{"formula": "PuKCO5", "sg": "P6_3/mmc", "xc": "PBEsol", "min. optical phonon freq. at Γ (imag. as negative) [cm-1]": 42.78}